r2SCAN on r2SCAN+rVV10 geometries gives a surface Ir atom (bonded to 9 Ir, and to N and Zr of the adsorbate; 0.2 Å above the adsorbate-free surface's top heavy atom; one of 2 alike) beside reacted ZrCp(NMe2)3 (split into C9H17N2Zr (on Ir) and C2H6N (on Ir)) on adsorbate-free Ir (111) facet (0.98 nm⁻² coverage) (remark: other products may be lower) a ground-state q_Bader(Ir) of -0.01 e and a Bader charge on core-ionised Ir, counting the hole's positive charge of -0.15 e.